First-principles data

Cs3LiGe9 (space group P4, no. 75) by DFT-r2SCAN => ΔH_f -0.16 eV atom⁻¹
Ti9C4 (space group P31m, no. 157) by DFT-r2SCAN => ΔH_f -0.64 eV atom⁻¹